Computed values

## In$_{4}$Cu$_{2}$Ag (space group No. 166)
DFT-PBEsol results
density of states N(E) averaged over approximately E$_{F}$ ± 0.2 eV: 0.358 states/eV per atom
shear modulus (VRH average): 25.85 GPa
E$_{VRH}$: 69.51 GPa
elastic constant C$_{11}$: 99.28 GPa
elastic constant C$_{12}$: 63.62 GPa
elastic constant C$_{13}$: 54.76 GPa

## Cs2NbBr6 (space group C2/m)
DFT-r2SCAN results
density of states N(E) averaged over approximately E$_{F}$ ± 0.2 eV: 1.257 states/eV per atom